Computed values

rev-vdW-DF2 run on the reaction CC(O)CHCO* → OCCHCO* + C* on Rh(100) finished: breaking C–C bond length in the transition state = 2.14 Å, ν_imag of the transition state (magnitude, slab frozen) = 311 cm-1, q_Bader(ads) at the TS = -1.02 e, zero-point vibrational energy correction to the forward reaction barrier = -0.07 eV